First-principles data

* Ca2RuAl3 (R-3m): r2SCAN hyperbolic bandwidth 0.00 eV, ⟨ε2^inter⟩ (800–2500 nm) 30
* PdCu5Zn6 (Cmmm, orthorhombic): r2SCAN hyperbolic bandwidth 0.00 eV, ⟨ε2^inter⟩ (800–2500 nm) 21
* Cu7Al3 (C2/m, monoclinic): r2SCAN hyperbolic bandwidth 0.00 eV, ⟨ε2^inter⟩ (800–2500 nm) 12
* Sc4Rh5In (P4/mmm): r2SCAN hyperbolic bandwidth 0.00 eV, ⟨ε2^inter⟩ (800–2500 nm) 50
* Zn5Ga2 (Ibam, orthorhombic): r2SCAN hyperbolic bandwidth 0.00 eV, ⟨ε2^inter⟩ (800–2500 nm) 95
* Pd3InO6 (Cmmm, orthorhombic): r2SCAN hyperbolic bandwidth 0.05 eV, ⟨ε2^inter⟩ (800–2500 nm) 4.1
* AgCuAs2Se4 (Fmm2): r²SCAN+rVV10 hyperbolic bandwidth 0.00 eV, ⟨ε2^inter⟩ (800–2500 nm) 59
* Mg7In3 (C2/m, monoclinic): r2SCAN hyperbolic bandwidth 0.00 eV, ⟨ε2^inter⟩ (800–2500 nm) 65